Simulation summary

crystal & space group & system & theory & result \\
\hline
V11Cr & Cmmm & - & DFT (PBEsol) & density of states within about 0.4 eV of the Fermi level 1.515 states/eV per atom \\
AgMnTiS4 & Imma & under biaxial strain of -1.5% in the (001) plane & DFT (PBEsol) & density of states within about 0.4 eV of the Fermi level 0.488 states/eV per atom; largest spin moment on one atom 2.997 μB; energy relative to the unstrained cell 1.934 meV/atom; mean in-plane stress, positive in tension -1.169 GPa \\
Mg8Ag6AlSn & I4/mmm & - & TM & density of states within about 0.4 eV of the Fermi level 0.311 states/eV per atom \\
La4PdPt3Si4 & P1 & P1 configuration & r2SCAN-L & density of states within about 0.4 eV of the Fermi level 0.642 states/eV per atom \\
Sb2AsTe & C2/m & - & PBEsol+SOC & density of states within about 0.4 eV of the Fermi level 0.551 states/eV per atom \\
LaMoO4 & C2/c & - & r2SCAN meta-GGA & density of states within about 0.4 eV of the Fermi level 0.208 states/eV per atom; spin polarisation near the Fermi level 97.04 %; largest spin moment on one atom 0.791 μB \\
V11Co & Immm & +2.4% uniaxial deformation along [001], cell otherwise fixed & HSE06 hybrid DFT & density of states within about 0.4 eV of the Fermi level 0.925 states/eV per atom; energy relative to the unstrained cell 6.543 meV/atom; uniaxial stress, positive in tension 6.731 GPa \\
HfZr2TiTe8 & P2/m & - & rev-vdW-DF2 & density of states within about 0.4 eV of the Fermi level 0.393 states/eV per atom \\